Computed values

| compound | system | functional | remark | ∫(ρ↑ − ρ↓) dV over the atom's Voronoi cell [electrons] |
|---|---|---|---|---|
| monoclinic HfO2 | niobium-on-hafnium substitution neighboring a calcium-on-hafnium substitution (Nb(Hf)–Ca(Hf)), charge 0, spin 1/2, about C1 symmetry, nucleus: Hf with 7 O at 2.04 to 2.25 Å, 3.79 Å from the atom with the most spin | PBEsol on HSE06 geometries | this charge is never the stable one | -0.002 |